Q: What does HSE06 give for K6MnSb5S12 (space group #5)?
A: The calculated band gap is 1.0 eV.

Q: What does HSE06 give for ordered Hf0.5Zr0.5O2 (space group #14)?
A: The calculated band gap is 5.3 eV.

Q: What does HSE06 give for SrCu2GeS4 (space group #152)?
A: The calculated band gap is 2.4 eV.
In experiments on SrCu2GeS4 (trigonal), the band gap is 2.8 eV.

Task: estimate the r2SCAN+U result for Mg3Fe8Ti(SO4)8F8 (space group P1).
Answer: calculated band gap 1.6 eV

Task: estimate the HSE06 result for LiWO3 (space group #14).
Answer: calculated band gap 1.9 eV

Q: What does r2SCAN give for Na3BaMo4O12 (space group #204)?
A: The calculated band gap is 0.0 eV.

Q: What does HSE06 give for MgC2 (space group #136)?
A: The calculated band gap is 3.8 eV.

Task: estimate the G0W0 with spin-orbit coupling result for HfGeO4 (space group P21/c).
Answer: calculated band gap 5.8 eV